[r2SCAN+SOC] HfTa3SiC2 [Cmcm]: calculated band gap = 0.00 eV
[HSE] Ag2CdGeTe4 [I-42m], -3% uniaxial strain along [100]: calculated band gap = 0.47 eV
[DD-r2SCANH] C₄H₂₁NO₆ [P2₁/m, no. 11], pressurized to 2 GPa: calculated band gap = 8.82 eV
[GGA-PBEsol] Cd2 Ge1 La2 [Cmcm, no. 63]: calculated band gap = 0.00 eV
[M08-HX] Cd3 S6 Se2 Zn5 [P3m1, no. 156]: calculated band gap = 4.17 eV
[r2SCAN+SOC] N1 Ni1 S1 Sc1 [P4/mmm, no. 123]: calculated band gap = 0.00 eV
[HSE] Co1 Mo5 Ta2 [Pmmm, no. 47]: calculated band gap = 0.00 eV
[rMS-RPBEl] Pt7Cu [Fm-3m], at 10 GPa: calculated band gap = 0.00 eV